r2SCAN predicts that Sn6NiV2 (#140) has a net moment of 0.00 μB/atom.

r2SCAN+rVV10 predicts that Al4Fe2Zn3Te12 (#121) has a density of 5.16 g/cm³, an energy above competing phases of 43 meV/atom and a cohesive energy of 3.25 eV/atom.

r2SCAN gives BiCa2Cl (#194) a net moment of 0.00 μB/atom.

r2SCAN+U predicts that WRuO4 (#18) has a volume of 10.5 Å³/atom.

r2SCAN predicts that PaThBiO6 (#44) has a volume of 14.0 Å³/atom.

r2SCAN+rVV10 gives zirconyl carbonate (#12) a net moment of 0.00 μB/atom.

PBEsol+DMFT at 600 K with a fixed double counting gives zinc blende vanadium mononitride (#216) (double counting: fixed, bands: pbesol, kelvin: 600) a magnetic ions' share of the states at the poorer edge of the gap by DMFT, taken as 0 if there is no gap or a wide band sets it of 0.00 %.

r2SCAN+rVV10 predicts that Ge3Se4 (#12) has an energy of formation of -0.26 eV/atom.

r2SCAN gives MgSmBa2N3 (#12) a volume of 21.3 Å³/atom.

r2SCAN predicts that Cu4Co5Se8 (P4/mmm) has a shear modulus of 28 GPa and a Young's modulus of 72 GPa.

HSE06 predicts that AlGaMnTe3Se (#3) has a calculated band gap of 2.12 eV.

r2SCAN predicts that Zr9C (#65) has an energy of formation of -0.18 eV/atom.

r2SCAN+U predicts that Zn4TiO5 (P-1) has a volume of 11.5 Å³/atom.

r2SCAN predicts that VMgN2 (#166) (no spin) has a volume of 9.2 Å³/atom.

r2SCAN predicts that Sc3O5 (#1) has a largest atomic moment of 0.30 μB, a magnetisation of 0.00 T and a lead of parallel spins over the best other order of -6 meV per magnetic atom.

r2SCAN gives RhN3O6 (#146) (temperature: 500, phases: crystal) a volume of the crystal at 500 K, by ab initio dynamics of 11.87 Å³ per atom.

r2SCAN+rVV10 gives Au3LaS3 (#13) an energy of formation of -0.89 eV/atom.

r2SCAN+U gives MnTcO3 (Pnma) a bulk modulus of 203 GPa.

derived from the RPA on formation and cohesion (on r2SCAN's orbitals) gives Sc3Li2AsS4 (#166) a heat of formation per weight by the RPA of 5.127 kJ/g.

r2SCAN predicts that MgCo2Be8Si (P3m1) has a density of 3.82 g/cm³, an energy above competing phases of 66 meV/atom, a cohesive energy of 4.00 eV/atom and a states at Fermi level of 0.03 per eV per atom.

HSE06 predicts that ScNb(BO3)2 (R-3) has a calculated least direct gap of 2.17 eV.

HSE06, with r2SCAN's spin-orbit correction predicts that ordered Cd0.5Zn0.5S (#31) has a calculated band gap in the cell of 2.50 eV.

PBE0 predicts that SiCO4 (I-4) has a net moment of 0.00 μB/atom.

PBEsol predicts that BeCrO3 (Pmn21) (compare: mixture) has a volume in PBEsol of 8.36 Å³ per atom, a formation energy in PBEsol of -2.276 eV per atom and a largest moment on an atom in PBEsol of 1.70 μB.

HSE06 gives HfTh2O6 (#164) a calculated band gap of 5.36 eV.

r2SCAN predicts that V4MnIr (P3m1) has a volume of 13.2 Å³/atom.

In experiments on BeSe (F-43m), the cohesive energy is 725 kJ/mol (heats of formation). the RPA on formation and cohesion (on r2SCAN's orbitals) predicts that BeSe (P63/mmc) has a cohesive energy by the RPA of 3.26 eV per atom and a formation energy by the RPA of -0.48 eV per atom.

r2SCAN gives a (102) slab of Zr2TlO2 (#139) (remark: perhaps lowered by a distortion) a surface energy of 1.17 J/m2.

r2SCAN+DMFT on the frontier bands at 600 K with U = 5 eV and J = 0.47 eV, paramagnetic gives SrCaV2O6 (Pmc21) (u: 5.0, j: 0.47, bands: r2scan, kelvin: 600) a paramagnet's gap by DMFT on the frontier bands of 0.0 eV and a paramagnet's lasting local moment along one axis by DMFT on the frontier bands of 0.6 μB.

PET-MAD, harmonic, on a structure that the potential relaxed and DFT didn't predicts that ZnSr2SiS5 (#61) has a lowest optical phonon at Γ (negative if imaginary) by a learned potential of 49 cm⁻¹, a highest phonon at Γ without the LO shift by a learned potential of 539 cm⁻¹, a lowest phonon among the waves that double the cell (negative if imaginary) by a learned potential of 48 cm⁻¹, a most imaginary phonon (negative, or 0 if there is none) by a learned potential of 0 cm⁻¹, a top of the phonon spectrum by a learned potential of 539 cm⁻¹ and a mean phonon frequency by a learned potential of 215 cm⁻¹.

Experimentally, Ba3N2 (phase not stated) has a formation enthalpy of -90 kcal/mol, or -0.781 eV/atom (298 K). r2SCAN predicts that barium nitride (#12) has an energy of formation of -0.59 eV/atom.

r2SCAN predicts that LiTaSi2N4 (P63/mmc) has a shear modulus of 107.8 GPa and a Young's modulus of 269 GPa.